Computed values

Compound & Symmetry & Case & Functional & Remark & Result & measured \\
\hline
GaIrSrBa & R3m & - & vdW-DF3-opt1 & - & DOS near E_F (about ±0.2 eV) 0.813 states/eV per atom; average v_F 2.630 10⁵ m/s & - \\
SrPb4 & I4/mmm & - & rev-vdW-DF2 & - & DOS near E_F (about ±0.2 eV) 0.399 states/eV per atom & - \\
Al2ZnSc3 & P4/mmm & under biaxial strain of +1.5% in the (110) plane & rSCAN & - & DOS near E_F (about ±0.2 eV) 0.506 states/eV per atom & - \\
ZnTe & F-43m & +1.5% shear strain between [001] and [110] & DFT (PBEsol) & - & theoretical lowest direct bandgap 1.184 eV & unstrained ZnTe (cubic, F-43m): band gap 2.26 eV (300 K) \\
CuCoRuTi3 & P4mm & - & HSE12 & - & mean atomic volume 14 A^3/atom & - \\
Pt2MoS6 & C2/m & - & r2SCAN+rVV10 & - & average of the 6 shortest interatomic distances from the Mo site 2.461 Å & - \\
CdMgSTe & P3m1 & uniaxially strained by +1% along [0001] & HSEsol & - & theoretical bandgap energy 1.4 eV & - \\
A15 V3Ge & Pm-3n & +2.4% uniaxial strain along [110] & DFT (PBEsol) & - & DOS near E_F (about ±0.2 eV) 1.464 states/eV per atom; strain energy 2.527 meV/atom; σ (uniaxial, tension positive) 4.003 GPa & - \\
SnAg & Amm2 & - & MS-PBEl & - & DOS near E_F (about ±0.2 eV) 0.324 states/eV per atom & - \\
Cr4N & Cmmm & at 2.5 GPa & DFT (r2SCAN) & - & DOS near E_F (about ±0.2 eV) 1.063 states/eV per atom & - \\
RhAsSe & P213 & - & DFT (LDA) & doubtful: it includes the strain energy of another functional's geometry & ΔE_f -0.6 eV/atom & - \\
Zn2HgCdS4 & Cm & - & DFT (r2SCAN) & - & mean atomic volume 22 A^3/atom & - \\
VHf2CN2 & Imm2 & - & hybrid DFT (HSE06) & not the ground state; doubtful & theoretical bandgap energy 0.0 eV & - \\
RhAuMnHf & F-43m & cell parameters taken from HfMnRuRh & DFT (PBEsol) & - & lowest q = 0 optical phonon frequency ν_opt (minus sign if imaginary) 114.7 cm-1 & - \\
IrAsTe & P213 & - & DFT (PBEsol) & - & ΔE_f -0.4 eV/atom & - \\
AlZnCsF6 & P312 & - & DFT (LDA) & - & mean atomic volume 16 A^3/atom & - \\